Compound	Space group	Method	Distance to the next valence band [eV]
ZnNa3H5	I4/mcm	r2SCAN	0.53
HfRb2Br4F2	C2/m	r2SCAN+rVV10	0.19